Calculated properties

| Crystal | Space group | Method | Electronic density of states near the Fermi level (within about 0.4 eV) [states/eV per atom] |
|---|---|---|---|
| MnCu$_{2}$O$_{5}$ | C2/m, no. 12 | r2SCAN+rVV10 | 0.508 |